DFT results

MACE-MPA-0 (machine-learned potential) gives CrVB4 in Pmma, orthorhombic a modulus of rigidity (Hill average) of 203.2 GPa, a Hill Young's modulus E_H of 490.8 GPa, a Poisson's ratio ν_H in the Hill approximation of 0.207, a polycrystalline P-wave velocity of 10.22 km/s, a speed of sound (shear waves, polycrystal) of 6.212 km/s and a Debye characteristic temperature from elastic data of 1036 K.